Simulation summary

gas-phase dissociative electron attachment e⁻ + AlMe2Ph → AlMe2⁻ + Ph / ωB97M-V//ωB97X-D3(BJ) (remark: not checked against measurements) / thermodynamic threshold (T = 0 K) 3.20 eV
gas-phase ion-pair formation e⁻ + SiCl3(NHMe) → SiCl3⁻ + NHMe⁺ (rearranged) + e⁻ / PBE0-D3(BJ)//ωB97X-D3(BJ) (remark: not checked against measurements) / thermodynamic threshold (T = 0 K) 7.53 eV
gas-phase dissociative electron attachment e⁻ + InMe2(OAc) → InMe2 + OAc⁻ / ωB97M-V//ωB97X-D3(BJ) (remark: not checked against measurements) / thermodynamic threshold (T = 0 K) 1.43 eV
SbH$_{2}$ + H⁻ channel of DEA to gaseous SbH$_{3}$ / ωB97M-V//ωB97X-D3(BJ) (remark: not checked against measurements) / thermodynamic threshold (T = 0 K) 2.01 eV
gas-phase DEA pathway of SiF(NH$_{2}$)$_{3}$ with SiF(NH$_{2}$)$_{2}$⁻ as the ionic fragment and NH$_{2}$ as the neutral fragment / B2GP-PLYP-D3(BJ)//ωB97X-D3(BJ) (remark: not checked against measurements) / thermodynamic threshold (T = 0 K) 3.80 eV
the gas-phase dissociative ionization e⁻ + Pt(PF3)2 → Pt(PF3) + PF3⁺ + 2 e⁻ / r2SCAN-D4//ωB97X-D3(BJ) (remark: not checked against measurements) / thermodynamic threshold (T = 0 K) 13.06 eV
BrF$_{2}$ + F⁻ channel of DEA to gaseous BrF$_{3}$ / PBE0-D3(BJ)//ωB97X-D3(BJ) (remark: not checked against measurements) / thermodynamic threshold (T = 0 K) -0.97 eV
gas-phase electron–ClNO collision process yielding the NCl⁺ fragment ion, a neutral O atom and 2 free electrons / CCSD(T)//ωB97X-D3(BJ) (remark: not checked against measurements) / thermodynamic threshold (T = 0 K) 16.03 eV